InSbS2 (R-3m) by r2SCAN+rVV10 -> enthalpy of formation -0.4 eV per atom
BaAg2GeTe4 (I222) by HSE -> enthalpy of formation -0.6 eV per atom
monoclinic Nb6C5 (C2/m) by r2SCAN+rVV10 -> magnetization M 0.0 μB per atom
InTeS (P2₁/c, no. 14), (110) slab by HSE06, as a correction to r2SCAN+rVV10 -> E_vac − E_VBM (HSE06) 5.26 eV, electron affinity (EA) from the HSE06 hybrid functional 4.77 eV
ZrBi (Cmcm) by r²SCAN -> Wulff shape elongation 1.07, flatness of the equilibrium crystal shape 1.276, Wulff area ratio A_{hkl}/A_total for the dominant form 31 %, average surface energy γ_avg of the Wulff particle 0.91 J/m², energy of formation of a 5 nm nanocrystal -0.289 eV per atom, sphericity of the equilibrium crystal shape 0.91
SrCaTi2O6 (Cmcm), (101) surface by r²SCAN -> specific surface energy 1.1 J/m²
Y2Ti3O9 (Pnma) by HSE -> calculated direct gap Eg^dir 3.96 eV, calculated band gap in the presence of spin-orbit coupling 3.93 eV, D_calc 4.75 g/cc, E_hull (compound itself excluded from the hull) 54 meV per atom
CaCu5-type lanthanum pentanickel, (11-21) slab by r²SCAN -> vacuum work function 3.7 eV [expt.: LaNi5 (phase not stated): work function 3.47 eV (1200 to 1450 K, thermionic, at maximum emission current, thermionic emission)]
Ba₃PdCd₃ (Imm2, no. 44) by GGA-PBEsol -> enthalpy of formation -0.4 eV per atom
MnCo5Al6 (Cmmm), (100) surface by PET-MAD, on structures that it relaxed and DFT didn't (remark: on (100), with the saddle 0.15 eV below the gas) -> dissociative adsorption barrier of gas-phase NH₃ (MLIP, on MLIP-relaxed structures) 0.00 eV
tapiolite iron(II) tantalate by HSE -> calculated direct gap Eg^dir 2.50 eV
spinel cadmium chromite, (211) slab by r²SCAN (remark: may be polar) -> specific surface energy 1.9 J/m²